Q: What does PBE+D3(BJ) give for HfSnS4 (C2/m) (in the TiSnS4 lattice)?
A: The average nearest-neighbor distance is 2.520 angstrom and the average Hf-site bond length (6 nearest neighbors) is 2.532 angstrom.